Computed values

NiSi<sub>2</sub> (5 9 7), ideal C1-type stepped surface miscut from (111), terraces capped by an intact Si-Ni-Si sandwich, lowest-energy PBEsol step termination at mid-point chemical potentials, minimum coordination 5 on Si, no excess or deficit of either element
functional: r2SCAN+rVV10 on rescaled PBEsol geometries
remark: not checked against measurements
specific surface energy: 1.51 J m⁻²

freestanding ZrO<sub>2</sub> membrane with (112) faces and 8 cation layers, derived from the tetragonal P42/nmc polymorph, both surfaces with 2 × (2 F in place of one O) per 37 Å² cell each, indexed to a 3.6 Å × 3.6 Å × 5.2 Å cell
functional: r2SCAN on r2SCAN+rVV10 geometries
remark: not checked against measurements; it may have no barrier to the lower form; only metastable
specific surface energy (mean of both faces, relative to the crystal and free HF and H2O at 0 K): -0.66 J m⁻²
formation energy relative to bulk monoclinic P21/c and gas-phase HF and H<sub>2</sub>O at 0 K: -109.6 meV per cation
absolute value of the vacuum-level discontinuity across the film: 0.00 eV

a free-standing (011) film of 8 cation layers cut from monoclinic (P21/c) Hf0.5Zr0.5O2, Hf and Zr in alternate planes, with 1 × (O replaced by 2 Cl) on each face per 38 Å² cell
functional: r2SCAN on r2SCAN+rVV10 geometries
remark: not checked against measurements
specific surface energy (mean of both faces, relative to the crystal and free HCl and H2O at 0 K): 0.52 J m⁻²
formation energy relative to bulk monoclinic P21/c and gas-phase HCl and H<sub>2</sub>O at 0 K: 151.4 meV per cation
formation energy of the Cl-substituted slab from the clean slab and HCl with loss of H<sub>2</sub>O, per O replaced by 2 Cl (negative if favourable): -2.698 eV
absolute value of the vacuum-level discontinuity across the film: 0.04 eV

a free-standing (100) film of 6 cation layers cut from rutile (P42/mnm) SnO2, 2×1 cell, with 2 × (O replaced by 2 F) on each face per 30 Å² cell
functional: r2SCAN on r2SCAN+rVV10 geometries
remark: not checked against measurements
specific surface energy (mean of both faces, relative to the crystal and free HF and H2O at 0 K): -0.31 J m⁻²
excess energy over bulk rutile (P42/mnm) and free HF and H<sub>2</sub>O at 0 K: -98.6 meV per cation
formation energy of the F-substituted slab from the clean slab and HF with loss of H<sub>2</sub>O, per O replaced by 2 F (negative if favourable): -1.674 eV
absolute value of the vacuum-level discontinuity across the film: 0.00 eV

a free-standing (100) film of 12 cation layers cut from α-PbO2-type (Pbcn) GeO2, indexed on a 4.3 × 5.3 × 4.8 Å cell, bare
functional: PBEsol on r2SCAN+rVV10 geometries
remark: not checked against measurements
specific surface energy (mean of both faces): 1.63 J m⁻²
relative energy E<sub>rel</sub> (bulk P42/mnm rutile = 0): 313.3 meV per cation
energy of the parent bulk crystal relative to bulk rutile (P42/mnm): 98.0 meV per cation
absolute value of the vacuum-level discontinuity across the film: 0.00 eV

freestanding HfO<sub>2</sub> membrane with (112) faces and 8 cation layers, derived from the tetragonal P42/nmc polymorph, +3% biaxially strained bare slab, indexed to a 3.6 × 3.6 × 5.2 Å cell
functional: LDA on r2SCAN+rVV10 geometries
remark: not checked against measurements; it may have no barrier to the lower form; only metastable
specific surface energy (mean of both faces, relative to the equally strained crystal): 1.77 J m⁻²

Ni (3 5 4) (space group Fm-3m, no. 225), stepped surface with (111) terraces, unreconstructed
functional: LDA on rescaled PBEsol geometries
remark: not checked against measurements
specific surface energy: 2.80 J m⁻²
measured: Ni (Fm-3m): mean surface energy = 2.28 J/m² (solid-vapor surface)

β-Ga<sub>2</sub>O<sub>3</sub>(010) slab in vacuum (10 cation layers, bulk space group C2/m), hkl in the 12.2 × 3.0 × 5.8 Å cell setting, 3 NH<sub>3</sub>/69 Å² adsorbed on each face
functional: r2SCAN on r2SCAN+rVV10 geometries
remark: not checked against measurements
specific surface energy (mean of both faces, relative to the crystal and free NH3 at 0 K): 0.48 J m⁻²
energy referenced to the bulk β phase (space group C2/m) and free NH<sub>3</sub> molecules at 0 K: 104.4 meV per cation
average adsorption energy E<sub>ads</sub> per NH<sub>3</sub> molecule, referenced to the clean slab (negative if favourable): -1.501 eV

unsupported (10-11)-oriented slab of 6 cation layers from the P-3m1 hexagonal polymorph of La<sub>2</sub>O<sub>3</sub>, 3 H<sub>2</sub>O adsorbed per side per 55 Å², (2×1) surface unit cell, indices of the 3.9 × 3.9 × 6.1 Å bulk cell
functional: PBEsol on r2SCAN+rVV10 geometries
remark: the same calculation in r2SCAN+rVV10 missed its lab check
specific surface energy (mean of both faces, relative to the crystal and free H2O at 0 K): -0.35 J m⁻²
average adsorption energy E<sub>ads</sub> per H<sub>2</sub>O molecule, referenced to the clean slab (negative if favourable): -1.756 eV

unsupported MgO(100) film (NaCl structure, Fm-3m, 8 cation layers), (2×2) surface cell of 35 Å², 4 HF adsorbed per side
functional: PBEsol on r2SCAN+rVV10 geometries
remark: not checked against measurements
specific surface energy (mean of both faces, relative to the crystal and free HF at 0 K): -1.74 J m⁻²
formation energy relative to bulk rock-salt (Fm-3m) phase and gas-phase HF at 0 K: -238.0 meV per cation
average adsorption energy E<sub>ads</sub> per HF molecule, referenced to the clean slab (negative if favourable): -1.500 eV

a free-standing (001) film of 6 cation layers cut from θ (C2/m) Al2O3, indexed on a 11.8 × 2.9 × 5.6 Å cell, in-plane lattice relaxed, with areas as cut, bare
functional: r2SCAN on r2SCAN+rVV10 geometries
remark: not checked against measurements
specific surface energy (mean of both faces): 2.05 J m⁻²

Rh (space group Fm-3m), (430) surface, unreconstructed, vicinal to (110)
functional: r2SCAN+rVV10 on rescaled PBEsol geometries
remark: not checked against measurements; run without spin, though a magnetic state lies lower
specific surface energy: 3.11 J m⁻²

Co (10-11) (space group P6<sub>3</sub>/mmc, no. 194), non-reconstructed, terrace with the narrow spacing between its top two layers
functional: LDA on rescaled PBEsol geometries
remark: not checked against measurements
specific surface energy: 3.10 J m⁻²
measured: Co (Fm-3m): mean surface energy = 2.282 J/m² (high temperature, near melting point)

Pt (3 5 4) (space group Fm-3m, no. 225), stepped surface with (111) terraces, unreconstructed
functional: PBEsol
remark: not checked against measurements
specific surface energy: 2.02 J m⁻²
measured: Pt (Fm-3m): mean surface energy = 2.28 J/m² (solid at melting point)

W (5 3 3) (space group Im-3m, no. 229), stepped surface with (211) terraces, unreconstructed
functional: LDA on rescaled PBEsol geometries
remark: not checked against measurements
specific surface energy: 3.95 J m⁻²
measured: W (bcc, Im-3m): mean surface energy = 2.8 J/m²

unsupported AlN(110) film (NaCl structure, Fm-3m, 10 cation layers), (2×2) surface cell of 46 Å², 2 H<sub>2</sub>O adsorbed per side
functional: one-shot HSE06 on r2SCAN+rVV10 orbitals and geometries
remark: the same calculation in r2SCAN+rVV10 missed its lab check
specific surface energy (mean of both faces, relative to the crystal and free H2O at 0 K): 0.43 J m⁻²
average adsorption energy E<sub>ads</sub> per H<sub>2</sub>O molecule, referenced to the clean slab (negative if favourable): -4.445 eV